First-principles data

| Crystal | Case | Functional | Result |
|---|---|---|---|
| the gas-phase ligand exchange InCl3 + Zn(C2H5)2 → In(C2H5)Cl2 + Zn(C2H5)Cl | - | ωB97X-D3(BJ) | In-C distance (new bond in the first product) 2.12 Å; In-C Mayer bond order (new bond in the first product) 1.02; Hirshfeld charge on the In in the first product 0.62 e; Zn-Cl distance (new bond in the second product) 2.11 Å; Zn-Cl Mayer bond order (new bond in the second product) 1.02; Hirshfeld charge on the Zn in the second product 0.50 e |
| product complex for the gas-phase ligand-exchange reaction In(CH3)3 + SiH2I2 → In(CH3)2I + SiH2ICH3 | spin singlet | ωB97X-D3(BJ) | In-C distance (bond that the reaction breaks) 4.10 Å; In-C Mayer bond order (bond that the reaction breaks) 0.00; Si-I distance (bond that the reaction breaks) 3.95 Å; Si-I Mayer bond order (bond that the reaction breaks) 0.03; In-I distance (bond that the reaction forms) 2.69 Å; In-I Mayer bond order (bond that the reaction forms) 0.88 |
| gaseous InMeBr2 | name: dibromo(methyl)indium | ωB97X-D3(BJ) | In-C distance 2.120 Å; In-Br distance (center to ligand) 2.444 Å; Br-In-Br angle 112 degrees; Br-In-C angle 124 degrees |
| gaseous InMe2(SiMe3) | - | PBE0-D3(BJ) | In-C distance (centre to ligand) 2.173 Å; In-Si distance (centre to ligand) 2.593 Å; intrinsic atomic orbital charge on the central In 0.72 e; Bader charge on the central In 0.93 e |
| gaseous InMe2Br | - | PBE0-D3(BJ) | In-C distance (centre to ligand) 2.137 Å; In-Br distance (centre to ligand) 2.512 Å; intrinsic atomic orbital charge on the central In 0.95 e; Bader charge on the central In 1.28 e |
| gaseous [InMeCl2]2 | - | PBE0-D3(BJ) | In-C distance (centre to ligand) 2.123 Å; shortest In-Cl distance (centre to ligand) 2.319 Å; longest In-Cl distance (centre to ligand) 2.551 Å; intrinsic atomic orbital charge on the central In 0.94 e; Bader charge on the central In 1.48 e; distance between the two central atoms 3.582 Å |
| gaseous InMe(AsH3)⁺ | doublet, cation of: (arsine)(methyl)indium | ωB97X-D3(BJ) | In-C distance 2.187 Å; In-As distance 2.832 Å; As-In-C angle 108 degrees |
| gaseous InMe(O2CH) | name: (formato)(methyl)indium | ωB97X-D3(BJ) | In-C distance (center to ligand) 2.180 Å; In-O distance (center to ligand) 2.274 Å; C-In-O angle 107 degrees; O-In-O angle 58 degrees |
| product complex for the gas-phase ligand-exchange reaction In(CH3)3 + SiCl4 → In(CH3)2Cl + SiCl3CH3 | spin singlet | ωB97X-D3(BJ) | In-C distance (bond that the reaction breaks) 3.99 Å; In-C Mayer bond order (bond that the reaction breaks) 0.00; Si-Cl distance (bond that the reaction breaks) 3.88 Å; Si-Cl Mayer bond order (bond that the reaction breaks) 0.00; In-Cl distance (bond that the reaction forms) 2.38 Å; In-Cl Mayer bond order (bond that the reaction forms) 0.85 |
| gaseous InMe(dmae)⁺ | singlet, cation of: (2-dimethylaminoethoxo)(methyl)indium | ωB97X-D3(BJ) | In-C distance (center to ligand) 2.086 Å; In-O distance 1.948 Å; In-N distance 2.249 Å; C-In-N angle 124 degrees; C-In-O angle 152 degrees; N-In-O angle 84 degrees |
| gaseous InMe2(NEt2) | name: (diethylamido)dimethylindium | ωB97X-D3(BJ) | In-C distance (center to ligand) 2.139 Å; In-N distance 2.024 Å; C-In-C angle 133 degrees; C-In-N angle 113 degrees |
| gaseous In(dmp)⁺ | doublet, cation of: (3-dimethylaminopropyl)indium | ωB97X-D3(BJ) | In-C distance (center to ligand) 2.282 Å; In-N distance 2.390 Å; C-In-N angle 82 degrees |